Calculated properties

Ni2PtSe6 (C2/m) by r²SCAN+rVV10 => theoretical layer band gap 0.51 eV, theoretical layer least direct gap 0.64 eV, theoretical layer band gap with spin-orbit coupling 0.33 eV
Li<sub>2</sub>Pt(IO<sub>3</sub>)<sub>6</sub> (P3, #143), Li-site vacancy (V<sub>Li</sub>), Wyckoff site 1b, x = 1/3, y = 2/3, z = 0.45, in equilibrium with the competing phases the host would decompose into by r²SCAN with HSE06 band edges (remark: further charges may be stable) => formation energy with Fermi level at valence band top (charge +1) 1.78 eV, formation energy with Fermi level at valence band top (charge 0) 1.68 eV, formation energy with Fermi level at valence band top (charge -1) 2.33 eV
Sr<sub>2</sub>Cu<sub>2</sub>ZnO<sub>2</sub>S<sub>2</sub>(0 0 1) surface (I4/mmm, #139), terminated by half a plane of S over 2 Cu and, on the other side, terminated by half a plane of S over Sr by r²SCAN => mean surface energy 0.95 J/m², filled surface states above valence top 0.19 eV, empty surface states below conduction bottom 0.33 eV, mean tensile surface stress averaged over directions -0.5 N/m
MgBeSn2As4 (I-4), (001) surface, ending in half a plane of As over BeSn, from the bulk band edges by HSE06 => ionization energy 5.51 eV
YAB (YAB) (R32, #155), (11-23) facet, terminated by 2 O (out of 3 O) over B, Al (out of Al<sub>2</sub>BO), half a plane of O, half a plane of O, Al, half a plane of B, O (out of YO), half a plane of O and 3 O, from the bulk band edges by HSE06 => electron affinity 1.24 eV
scheelite strontium tungstate(1 1 2) surface, terminated by O over O, from the bulk band edges by HSE06 => ionization energy 8.47 eV
diamond cubic Si (Fd-3m), vacancy of Si next to a vacancy of Si by HSE06 (remark: the host may rearrange around v_Si(-2)) => binding energy (positive if they attract) (Fermi level at the conduction band's bottom) 1.68 eV
MnFe8 (I4/mmm), Fe and Mn on each other's sites, charge: 0 by r²SCAN => energy to exchange two nearby atoms -0.18 eV